Simulation summary

compound, space group, system, functional, remark, result
NbMo3Se8, Pmm2, -, r²SCAN+rVV10, doubtful, electronic density of states near the Fermi level (within about 0.4 eV) 0.256 states/eV per atom
(100) PtHgPb4 surface, I422, slab thickness = 7.6 Å, revPBE, doubtful: it includes the strain energy of another functional's geometry, surface energy per unit area 0.3 J/m²
L12 Fe3Ni, -, "neutral boron in an interstitial position, supercell of 32 atoms", GGA-PBEsol, -, maximum change in position of a host atom 0.182 Å
2H-WTe2, P63/mmc, "isolated sheet, 2-layer", B3LYP, -, E_vac − E_VBM 5.1 eV